Computed values

* TiN(111) with a complete NH monolayer at the would-be N positions, N atom (in C6H18N3Ti; bonded to 2 C and Ti; accepting an H bond from N; one of 2 alike) of the adsorbed product of the step N-Ti(NEtMe)3* + NH3 → N-Ti(NH2)(NEtMe)2* + HNEtMe (earlier: Ti(NEtMe)4 binds at N-H and loses NEtMe as HNEtMe), adsorbed at an areal density of 1.08/nm²: PBEsol ΔSCF on r²SCAN+rVV10 geometries (remark: its lab check passed, but had no case like this; an idealized termination; the product may have lower forms; the hole is probably overscreened in this small cell) BE(N 1s) relative to the Fermi edge with single-line experimental calibration 398.03 eV, N 1s CLS relative to the substrate component 0.60 eV
* pristine p(2×2)-reconstructed Si(100) with buckled dimers, N atom (bonded to 2 C and Hf; one of 2 alike) of intact adsorbed Hf(NEtMe)4, adsorbed at an areal density of 0.42/nm²: r²SCAN ΔSCF on r²SCAN+rVV10 geometries (remark: its lab check passed, but had no case like this) N 1s core ionization energy (relative to the vacuum level of the surface with no adsorbate, calibrated using one experimental peak) 402.98 eV